Simulation summary

Q: What does r2SCAN ΔSCF on r2SCAN+rVV10 geometries give for a surface Co atom (bonded to 9 Co, and to O of the adsorbate; 0.1 Å above the adsorbate-free surface's top heavy atom) beside intact adsorbed H2O2 on bare Co(0001) (coverage 1.19 per nm²) (remark: at best metastable, as a reacted form is lower; about the mean of a spin-split line)?
A: The Co 2p3/2 core-level shift with respect to the substrate line is -0.08 eV, the initial-state contribution to the substrate-referenced cobalt 2p3/2 binding-energy shift is -0.17 eV and the final-state contribution to the Co 2p3/2 core-level shift relative to the substrate peak is 0.09 eV.

Q: What does PBEsol ΔSCF on r2SCAN+rVV10 geometries give for a surface Co atom (bonded to 7 Si, and to I and Ti of the adsorbate; 0.4 Å below the adsorbate-free surface's top heavy atom; one of 2 alike) beside reacted TiI4 (split into I3Ti (on Co and Si) and I (on Co and Si)) on bare CoSi₂(111) slab whose topmost trilayer is Si–Co–Si (coverage 0.91 × 10¹⁴ cm⁻²) (remark: its lab check passed, but had no case like this; other products may be lower)?
A: The Co 2p3/2 core-level shift with respect to the substrate line is -0.11 eV.